Calculated properties

(11$\bar{2}$0) rhombohedral ordered MgS$_{0.5}$Se$_{0.5}$ surface (R3m), 6.2 Å film
functional: PBE
specific surface energy: 0.5 J m-2

cristobalite-type boron arsenate
functional: r2SCAN
theoretical energy band gap: 5.5 eV

PdSeO3 (P21/m), sheet, 1 layer
functional: rev-vdW-DF2
hole effective mass (harmonic mean over directions): 2.039 m_e

BaHCl (P4/nmm), (100) surface, 8.7 Å film
functional: MACE-MPA-0 (machine-learned potential)
specific surface energy: 0.4 J m-2

(001) cubic ReSTe surface (F$\bar{4}$3m), 10.0 Å film
functional: SevenNet-0 (machine-learned potential)
specific surface energy: 0.3 J m-2

(010) orthorhombic TaPtAl$_2$ surface (Pmc2$_1$), 17.0 Å film
functional: LDA
electronic density of states near the Fermi level (within about 0.2 eV): 0.665 states/eV per atom

ZnCdAl4O8 (F-43m)
functional: HSE06@PBE
theoretical energy band gap: 4.7 eV

La2Pt2BiSb (P-4m2)
functional: PBEsol0
theoretical energy band gap: 1.1 eV